First-principles data

Crystal	Method	Remark	Activation barrier relative to the adsorbed reactant [eV]
the reaction IrF3* → IrF2* + F* on Ir(100)	rev-vdW-DF2	this method missed its lab check; further bonds break past the saddle	0.38